Simulation summary

r2SCAN meta-GGA gives the (001) facet of Ta₃NbHg (P4/nmm, no. 129) a surface energy of 0.75 J m-2.

r2SCAN meta-GGA gives the (0001) surface of AgHfTi2S6 (P-31m) a surface energy of 0.31 J m-2.

r2SCAN meta-GGA gives the (010) facet of Rb₄Ir₄Pt₄Ge₃SiAs₄ (C2, no. 5) a surface energy of 0.34 J m-2.

r2SCAN meta-GGA predicts that the (415̄0) facet of nickel(II) telluride (R3m, no. 160) (spin polarization neglected) has a surface energy of 0.52 J m-2.

r2SCAN meta-GGA gives the (211) facet of V₃WNi₂N (Fd3̄m, no. 227) (spin polarization neglected) a surface energy of 2.87 J m-2.

r2SCAN meta-GGA predicts that the (111) surface of Na2S·5H2O (Cmcm) (remark: may be polar) has a surface energy of 0.41 J m-2.

r2SCAN meta-GGA gives the (201̄) facet of Sc₈Se₃S₄ (C2/m, no. 12) a surface energy of 0.63 J m-2.

r2SCAN+rVV10 gives the (201) facet of Pd₄PtIn₂Al (Pbam, no. 55) a surface energy of 1.51 J m-2.

r2SCAN meta-GGA predicts that the (100) facet of KWO₃ (Pm3̄m, no. 221) has a surface energy of 1.12 J m-2.

r2SCAN+U+rVV10 gives the (103) facet of copper(II) nitrate (P4₁2₁2, no. 92) (remark: perhaps lowered by a distortion) a surface energy of 0.04 J m-2.

r2SCAN meta-GGA predicts that the (010) facet of Co₇Ge₂ (P2₁/m, no. 11) has a surface energy of 1.49 J m-2.

r2SCAN meta-GGA gives the (101̄) facet of RuIrSiP (P2₁/c, no. 14) (remark: perhaps lowered by a distortion) a surface energy of 1.59 J m-2.

r2SCAN meta-GGA predicts that the (311) facet of Ca₂Bi₂O₇ (Fd3̄m, no. 227) has a surface energy of 0.98 J m-2.

r2SCAN meta-GGA gives the (0001) facet of Rh₂Ir₇HgSn₈Bi₂ (R3̄m, no. 166) (alternative termination) a surface energy of 0.35 J m-2.

r2SCAN meta-GGA predicts that the (112̄0) facet of MnNi₂In₂ (P3̄m1, no. 164) has a surface energy of 1.29 J m-2.

r2SCAN meta-GGA predicts that the (311) surface of La4NiAl (F-43m) has a surface energy of 0.87 J m-2.